| compound | case | method | remark | lowest-formation-energy charge state at the VBM of monoclinic HfO2 [e] | stable q for EF = CBM of monoclinic HfO2 [e] |
|---|---|---|---|---|---|
| interstitial H near the interface of monoclinic HfO2(001) on amorphous SiO2 | 3.2 Å into the amorphous SiO2 from interface 2, bonded to 1 O at charge +1, bonded to 1 Si at charge -1 | hybrid DFT (HSE06) | one site in one model; shallow levels aren't counted; its depth differs with its charge | 1 | -1 |